{"compound": "Fe3VTa2", "space_group": "P63/mmc, No. 194", "method": "DFT-r2SCAN", "magnetic moment per atom [Bohr magnetons per atom]": 0.0}
{"compound": "Sc2MgCo2", "space_group": "Immm", "method": "DFT-r2SCAN", "magnetic moment per atom [Bohr magnetons per atom]": 0.0}
{"compound": "Mo4InO6", "space_group": "P4/mbm, No. 127", "method": "r²SCAN+U", "magnetic moment per atom [Bohr magnetons per atom]": 0.0}
{"compound": "MnCuS2", "space_group": "I-42d, No. 122", "method": "DFT-r2SCAN", "magnetic moment per atom [Bohr magnetons per atom]": 1.0}
{"compound": "TlCu2TcCl8", "space_group": "P-1", "method": "r²SCAN+U+rVV10", "magnetic moment per atom [Bohr magnetons per atom]": 0.0}
{"compound": "AuTi2O", "space_group": "Cmcm, No. 63", "method": "DFT-r2SCAN", "magnetic moment per atom [Bohr magnetons per atom]": 0.0}
{"compound": "IrCoMg2P2", "space_group": "Ibam, No. 72", "method": "DFT-r2SCAN", "magnetic moment per atom [Bohr magnetons per atom]": 0.0}
{"compound": "MnCrMoV", "space_group": "F-43m, No. 216", "method": "DFT-r2SCAN", "magnetic moment per atom [Bohr magnetons per atom]": 0.1}
{"compound": "Fe2K4Fr2O5", "space_group": "C2/m, No. 12", "method": "r²SCAN+U", "magnetic moment per atom [Bohr magnetons per atom]": 0.0}
{"compound": "AmBaO3", "space_group": "C2/c, No. 15", "method": "DFT-r2SCAN", "magnetic moment per atom [Bohr magnetons per atom]": 0.0}
{"compound": "GdC6N9", "space_group": "Cmcm, No. 63", "method": "DFT-r2SCAN", "magnetic moment per atom [Bohr magnetons per atom]": 0.4}
{"compound": "AgY2Ca", "space_group": "P4mm, No. 99", "method": "DFT-r2SCAN", "magnetic moment per atom [Bohr magnetons per atom]": 0.5}
{"compound": "CrPTe", "space_group": "P213, No. 198", "method": "DFT-r2SCAN", "magnetic moment per atom [Bohr magnetons per atom]": 1.0}
{"compound": "Rh3YO6", "space_group": "Cmmm, No. 65", "method": "DFT-r2SCAN", "magnetic moment per atom [Bohr magnetons per atom]": 0.0}
{"compound": "Rb6Cu2O5", "space_group": "Cm", "method": "DFT-r2SCAN", "magnetic moment per atom [Bohr magnetons per atom]": 0.2}
{"compound": "Ce3MnGaS7", "space_group": "P63", "method": "DFT-r2SCAN", "magnetic moment per atom [Bohr magnetons per atom]": 0.0}
{"compound": "La3RuSn", "space_group": "Pm", "method": "DFT-r2SCAN", "magnetic moment per atom [Bohr magnetons per atom]": 0.1}
{"compound": "Eu", "space_group": "Cmme", "method": "DFT-r2SCAN", "magnetic moment per atom [Bohr magnetons per atom]": 0.0}
{"compound": "FeNF2", "space_group": "C2/m, No. 12", "method": "r²SCAN+U+rVV10", "magnetic moment per atom [Bohr magnetons per atom]": 1.0}
{"compound": "ScFeCa3Si3O12", "space_group": "Ia-3, No. 206", "method": "r²SCAN+U", "magnetic moment per atom [Bohr magnetons per atom]": 0.0}
{"compound": "TiZnCsCl6", "space_group": "C2, No. 5", "method": "r²SCAN+U+rVV10", "magnetic moment per atom [Bohr magnetons per atom]": 0.0}
{"compound": "Rb6NbP4", "space_group": "P63mc", "method": "r²SCAN+rVV10", "magnetic moment per atom [Bohr magnetons per atom]": 0.1}
{"compound": "Na3Tl3AgCl8", "space_group": "C2/m", "method": "r²SCAN+rVV10", "magnetic moment per atom [Bohr magnetons per atom]": 0.0}
{"compound": "FeCo3", "space_group": "Pmma", "method": "DFT-r2SCAN", "magnetic moment per atom [Bohr magnetons per atom]": 2.1}
{"compound": "Co5Fe2SiB2", "space_group": "P4/mbm, No. 127", "method": "DFT-r2SCAN", "magnetic moment per atom [Bohr magnetons per atom]": 1.1}
{"compound": "SrLa12Co6", "space_group": "Im-3", "method": "DFT-r2SCAN", "magnetic moment per atom [Bohr magnetons per atom]": 0.0}
{"compound": "AlFeV2", "space_group": "I4/mmm, No. 139", "method": "DFT-r2SCAN", "magnetic moment per atom [Bohr magnetons per atom]": 0.7}
{"compound": "Ta2Mn2Mg2O9", "space_group": "P-3c1, No. 165", "method": "r²SCAN+U", "magnetic moment per atom [Bohr magnetons per atom]": 0.0}
{"compound": "Rb2ReBr2Cl4", "space_group": "I4/mmm", "method": "r²SCAN+rVV10", "magnetic moment per atom [Bohr magnetons per atom]": 0.0}
{"compound": "FeSr2SbO6", "space_group": "I4/m, No. 87", "method": "r²SCAN+U", "magnetic moment per atom [Bohr magnetons per atom]": 0.0}
{"compound": "RhNi2Fe", "space_group": "I4/mmm, No. 139", "method": "DFT-r2SCAN", "magnetic moment per atom [Bohr magnetons per atom]": 1.4}
{"compound": "Al5Ti4", "space_group": "I4/mmm, No. 139", "method": "DFT-r2SCAN", "magnetic moment per atom [Bohr magnetons per atom]": 0.0}